Computed values

ordered Ga0.875Al0.125P0.875As0.125 (Cm), neutral missing phosphorus atom (VP) (site 6 of 7), 32-atom supercell, referenced to the pure elements by r²SCAN → formation energy 3.6 eV
hafnium tungsten carbide Hf3WC4 (C2/m) by HISS → near-Fermi-level density of states (DOS, window half-width ≈ 0.2 eV) 0.227 states/eV per atom
V-Mo-Pt compound VMoPt14 (P4/mmm), neutral vanadium-on-platinum antisite (site 5 of 5), 32-atom supercell, referenced to the pure elements by r²SCAN → formation energy -1.5 eV
rinneite (K3NaFeCl6), strontium-for-potassium substitution (SrK), site fraction 1/12 by PBEsol (remark: doubtful: the cells may differ in a second way, such as a distortion that only some of them made, so their differences needn't come from the stated change) → calculated largest gap near E_F 1.302 eV, calculated HOMO-LUMO gap 0.000 eV
Cs-K-Cd-Sn compound CsKCdSn (Amm2), neutral missing cesium atom (VCs), 32-atom supercell by PBEsol (remark: doubtful: the moment doesn't fit the electron count, so bands are partly filled on this k-mesh) → calculated HOMO-LUMO gap 0.000 eV
calcium oxide (P63/mmc), nitrogen-for-oxygen substitution (NO), site fraction 1/16 by HSE06 (remark: doubtful: the cell isn't fully relaxed) → calculated largest gap near E_F 2.367 eV, calculated HOMO-LUMO gap 2.367 eV, total magnetization of the cell 1 Bohr magnetons, largest on-site spin moment 0.805 Bohr magnetons [measured: undoped CaO (Fm-3m): band gap 7.03 eV]
Au-Cu-In compound Au3CuIn (P21/c) by PET-OMat-S (machine-learned potential) → average volume per atom 18 Å³ per atom
silver zinc fluoride Ag2ZnF5 (Cmcm), (0 1 0) surface plane, 10.8 Å thick layer by LDA → surface formation energy 0.3 J/m2
silicon carbide (P3m1), nitrogen-for-carbon substitution (NC) (site 5 of 5), site fraction 1/20 by r2SCAN+D3(BJ)-ATM (remark: doubtful: it includes the strain energy of another functional's geometry) → ΔE_sub 0.1 eV
Nb5IrRh4 (P4/mmm), (110) surface, 4.0 Å film by r²SCAN → surface formation energy 2.6 J/m2
Ca-In-Ga compound Ca5InGa2 (Fmmm), neutral calcium-on-gallium antisite (CaGa), 32-atom supercell by r²SCAN → greatest distance moved by any host atom 0.732 Å
MoCo8 (I4/mmm), neutral Mo-on-Co antisite (next to 10 Co and 2 Mo), 27-atom cell, Co-rich by MACE-MPA-0 (machine-learned potential) → formation energy 0.0 eV
ordered PbSe0.5Te0.5 (I41/amd), neutral missing lead atom (VPb), 32-atom supercell by PBEsol (remark: doubtful: the moment doesn't fit the electron count, so bands are partly filled on this k-mesh) → total magnetization of the cell 0.702 Bohr magnetons, largest on-site spin moment 0.123 Bohr magnetons
SrRuAgP (P4/nmm) by r²SCAN → formation energy -0.7 eV/atom
titanium palladium antimonide Ti3Pd4Sb4 (I-42m) by r²SCAN → electron effective mass m* 1.25 m₀
MgZn3S4 (P3m1), neutral Zn vacancy (site 5 of 6), 48-atom cell by PBEsol → average displacement of first-nearest-neighbor atoms away from the defect site -0.046 Å, greatest distance moved by any host atom 0.123 Å
Nb-Ni-Sn compound NbNiSn (F-43m) by PBEsol → bulk elastic modulus 159 GPa
beryllium zinc telluride BeZnTe2 (P3m1), (11-20) surface plane, 10.3 Å thick layer by HLE17 → calculated E_g^dir 2.897 eV
Co-Sn compound CoSn4 (P4/nbm), (1 0 0) surface plane, 9.3 Å thick layer by PBEsol → surface formation energy 1.0 J/m2
Y5SiSe4 (I4/m) by PBEsol → average volume per atom 23 Å³ per atom
titanium aluminum tin carbide Ti6AlSnC2 (Fm-3m) by LDA → average volume per atom 14 Å³ per atom
Pd-In compound PdIn2 (Fddd), (0 1 0) surface plane, 9.8 Å thick layer by r²SCAN → near-Fermi-level density of states (DOS, window half-width ≈ 0.2 eV) 0.354 states/eV per atom
TaSe2H (R3m), two-dimensional (2D) nanosheet, thickness of 2 layers by HSE06+D3 → calculated E_g^dir 2.993 eV
calcium zirconium platinum germanide Ca2ZrPt3Ge4 (P-4m2), neutral missing platinum atom (VPt) (8-fold site), 30-atom supercell, referenced to the pure elements by HSE06 (remark: doubtful: it includes the strain energy of another functional's geometry) → formation energy 3.0 eV